Calculated properties

- three-step thermal ALD of Rh on the Rh(111) surface with sequential [RhCl(CO)2]2, O3 and H2 exposures, doses: 10 Pa for 2 s then 100 Pa for 10 s then 100 Pa for 10 s, with 5 s purges: a mean-field microkinetic model on rev-vdW-DF2 (worse than guessing on published processes) (remark: this model missed its lab check; the model has no sink for the precursor's carbon, so any that stays limits growth; by-products leave only because the model's crowding weakens their binding; self-limited growth; the cycles swing, perhaps falsely, and their mean is taken) net number of Rh atoms deposited per unit area per cycle at 100 °C 1.6 atoms/nm²
- aqueous half-reaction [Sn(OH)(H2O)5]³⁺ + 2 e⁻ ⇌ [Sn(OH)(H2O)3]⁺ + 2 H2O: PBE0-D3(BJ)/SMD//B3LYP-D4 with no outer waters and a literature proton hydration energy (remark: the same calculation in ωB97M-V/SMD missed its lab check; the method's mean absolute error on like measurements is 0.38 V) standard electrode potential relative to the standard hydrogen electrode (SHE) 0.95 V
- bare C54-TiSi2(001), surface Ti atom (bonded to 8 Si, and to Cl of the adsorbate; 0.1 Å above the adsorbate-free surface's top heavy atom; one of 2 alike) beside intact adsorbed ZrCl4, coverage 0.64 per nm²: RPBE ΔSCF on r2SCAN+rVV10 geometries (remark: its lab check passed, but had no case like this; the thin slab distorts; the surface is metastable, as it has a lower form; partly dissociated, with a bond stretched by over 18%) ΔE_B(Ti 2p3/2) relative to the substrate line 0.69 eV
- zinc-blende BP (F-43m), interstitial Mo: DFT-HSE06 (remark: a lower state may be missing; a charge may not be stable; this method missed its lab check) max. stable charge state q 2 e
- a 4-atom Ir cluster on bare TiN(100), lowest form found, unreacted with the surface: RPBE (remark: the same calculation in r2SCAN+rVV10 missed its lab check) binding energy per atom relative to isolated adatoms (positive = bound) 1.01 eV, ΔE for detaching one adatom to infinite separation on the surface 1.51 eV, formation energy per metal atom (reference: bulk metal) 1.61 eV, E_b = (E_slab + n E_atom − E_cluster/slab)/n 4.91 eV, fragmentation energy into adsorbed clusters of 2 and 2 atoms 2.39 eV
- beta-trisilicon tetranitride, P_N, at the N site with 3 Si neighbors (average distance 1.73 Å), spin moment 0 μB in the +2 charge state and 1 μB in the +1 charge state: DD-r2SCAN (remark: one charge is never the lowest (negative U); such barriers missed their lab check, and real ones can be far lower) E_b (Marcus), electron capture, q = +2 1.09 eV, classical hole-capture energy barrier from the crossing of the configuration-coordinate curves, initial charge +1 0.08 eV, Marcus barrier for hole capture in charge state +1 0.00 eV
- indium gallium zinc oxide (InGaZnO4) (P2/m), H_i-V_O complex, with an ordered cation distribution, O site with local environment 3 In + 1 Zn, mean neighbour distance 2.12 Å, net spin moment 1 μB when the charge is +2 and 0 μB when it is +1, in a metastable geometry when it is +1: DD-r2SCAN (remark: one charge is never the lowest (negative U); the pair isn't bound at some charges; one vibration describes it poorly; such barriers missed their lab check, and real ones can be far lower) E_b (Marcus), electron capture, q = +2 0.00 eV, classical hole-capture energy barrier from the crossing of the configuration-coordinate curves, initial charge +1 0.75 eV, Marcus barrier for hole capture in charge state +1 0.66 eV
- Σ3 (552)/(112)[1-10] asymmetric tilt grain boundary of CsCl-structured RhAl: DFT-r2SCAN (remark: not checked against measurements) grain-boundary energy γ_GB 1.597 J/m², excess volume per unit interface area 0.41 angstrom
- substitutional In at the Si site 4.4 Å below the Co/Si-terminated CoSi(100) surface: BEEF-vdW on rescaled rev-vdW-DF2 geometries (remark: the same calculation in rev-vdW-DF2 missed its lab check on pure metals; the clean slab may be magnetic) ΔE_sub (In from InH3(g) − 3/2 H2(g), Si to Si(s)) 0.75 eV
- elemental tantalum (Ta) (Im-3m), Mn solute: optB86b-vdW on r2SCAN geometries (remark: the same calculation in r2SCAN missed its lab check; this route is in doubt) equilibrium activation energy for diffusion by the interstitial mechanism, relative to its most stable site 3.20 eV
- gas-phase dissociative electron attachment e⁻ + Ru(acac)(CO)2 → Ru(CO)2⁻ + acac, acac: acetylacetonato: PBE0-D3(BJ)//ωB97X-D3(BJ) (remark: not checked against measurements) thermochemical threshold at 0 K 2.98 eV
- NiSi (Pnma), free-standing 1.28 nm thick (100) film, 20 atomic layers, both faces Si-terminated and cut 0.87 Å above the next Ni layer: PBEsol on rescaled r2SCAN geometries (remark: not checked against measurements) energy per atom relative to the bulk crystal at 0 K 0.282 eV/atom, excess energy normalized by the nominal surface area at 0 K 2.44 J/m²
- H interstitial in an Mo(110)/amorphous Al2O3/Mo(110) stack, 9.0 Å from the electrode's outer plane at interface 2, in the amorphous Al2O3, 8.9×10¹³ per cm²: DFT-r2SCAN (remark: one site in one model) charge state at the electrode Fermi level 1 e, Bader charge transfer from defect to electrode, in electrons gained by the electrode 0.36, Bader charge of the H atom 0.63 e, shortest bond length of the H atom, to O 0.990 angstrom
- adsorbed Al(CH2CHCH2)Cl2 on Al/Ir-terminated IrAl(110): detailed balance with unit sticking on RPBE//rev-vdW-DF2 (remark: the same calculation in rev-vdW-DF2 missed its lab check on binding energies) log10(k_des/s⁻¹) at 200 °C 5.1, log10(k_des/s⁻¹) at 300 °C 7.6, log10(k_des/s⁻¹) at 400 °C 9.3
- acid hydrolysis of the Sn–O bond in the SnO2 cluster model Sn(OH)3-OSn(OH)3 by aqueous H3O⁺, 1 further explicit water, etchant at 1 mol/L, hydrolysis: r2SCAN-D4/SMD//B3LYP-D4 (remark: this method missed its lab check; the metal has fewer neighbors than in many solids, so may react far more easily than its film; the metal may hold too few waters; with so few waters the separated reactants lie too high, so the etchant seems too reactive; ωB97M-V's barriers on metals are below measured ones; forms with a further bridge, which can be much lower, were left out) Gibbs free energy barrier at 25 °C (largest rise from the reactants or any preceding minimum) 39.5 kJ/mol, log10(k_Eyring/s⁻¹) per bond at 25 °C with 1 mol/L etchant 5.9
- SiOH adsorbed on Si-terminated tetragonal WSi2(112): optB88-vdW//rev-vdW-DF2 (remark: the same calculation in rev-vdW-DF2 missed its lab check) formation energy taking H2O(g), SiH4(g) and H2(g) as reference states -0.84 eV